Task: estimate the r2SCAN with spin–orbit coupling result for p-type transport in rhombohedral Bi3Mg2Sb3O14 [R-3m, No. 166].
Answer: thermoelectric power (TEP) at 900 K with doping of 1e+18 per cubic centimetre 803 μV/K, thermoelectric power (TEP) at 900 K with doping of 1e+19 per cubic centimetre 605 μV/K, thermoelectric power (TEP) at 900 K with doping of 1e+20 per cubic centimetre 406 μV/K and thermoelectric power (TEP) at 900 K with doping of 1e+21 per cubic centimetre 206 μV/K

Task: estimate the r2SCAN with spin–orbit coupling result for electrons in AlSb [F-43m].
Answer: peak relaxation-time-normalized power factor at room temperature 20 ×10¹⁰ W/(m K² s), peak relaxation-time-normalized power factor at 600 K 74 ×10¹⁰ W/(m K² s) and peak relaxation-time-normalized power factor at 900 K 150 ×10¹⁰ W/(m K² s)

Q: What does r²SCAN give for tetragonal Zr2FePdBi2 [I-42d, No. 122]?
A: The centroid of the Zr-projected phonon DOS is 162 1/cm, the centroid of the Fe-projected phonon DOS is 209 1/cm, the centroid of the Pd-projected phonon DOS is 149 1/cm and the centroid of the Bi-projected phonon DOS is 109 1/cm.

Q: What does HSE06 with spin–orbit coupling give for electrons in the conduction band of hexagonal zinc telluride [P6_422, No. 181]?
A: The thermoelectric power (TEP) at 600 K with doping of 1e+18 per cubic centimetre is -459 μV/K, the thermoelectric power (TEP) at 600 K with doping of 1e+19 per cubic centimetre is -275 μV/K and the thermoelectric power (TEP) at 600 K with doping of 1e+20 per cubic centimetre is -124 μV/K.

Task: estimate the r2SCAN+rVV10 result for Rb2Ge2S5 [C2/c].
Answer: vibrational free energy at 50 K 34 meV per atom, vibrational free energy at 100 K 29 meV per atom, vibrational free energy at 200 K 6 meV per atom, vibrational free energy at 298 K -26 meV per atom, vibrational free energy at 600 K -167 meV per atom and vibrational free energy at 1000 K -412 meV per atom

Q: What does r²SCAN give for HfTa(PO4)3 [R3c]?
A: The most intense Raman peak is 1120 1/cm, the percent area of the most intense Raman band is 9, the Raman scattering efficiency of the most intense mode is 27 ×10⁻⁹ per cm per sr, the total Raman scattering efficiency S is 300 ×10⁻⁹ per cm per sr and the average electronic dielectric constant is 2.93.

Q: What does r2SCAN with spin–orbit coupling give for p-type transport in hexagonal ErAgPb [P-62m, No. 189] (remark: The undoped crystal's own electrons and holes change the coefficient by 10 μV/K or more up to 10²⁰ per cm³ at 300 K, up to 10²¹ at 600 K and up to 10²¹ at 900 K, and the second set's often at heavier doping and lower temperature too. Those values, of which some even have their sign reversed, hang on the overlap, and on giving electrons and holes the same relaxation time. r2SCAN can close a real gap. In the DFT code and without spin-orbit coupling, HSE06 gives these bands no gap)?
A: The thermoelectric power (TEP) at room temperature with doping of 1e+18 per cubic centimetre is -13 μV/K, the thermoelectric power (TEP) at room temperature with doping of 1e+19 per cubic centimetre is -13 μV/K, the thermoelectric power (TEP) at room temperature with doping of 1e+20 per cubic centimetre is -11 μV/K and the thermoelectric power (TEP) at room temperature with doping of 1e+21 per cubic centimetre is 28 μV/K.

Q: What does r2SCAN+rVV10 give for Mg4MnTe4Se [I-4] (at 300 K)?
A: The percentage ratio of third-order to harmonic forces under classical thermal sampling is 23, the four-phonon percentage of the total scattering rate of heat-carrying phonons is 16 and the 100 × κC/(κP + κC) is 1.